DFT results

rhombohedral perovskite CsGeBr3 was studied in PBE-1/2, where its direct–fundamental gap difference E_dir − Eg from PBE-based DFT-1/2 equals 0.00 eV.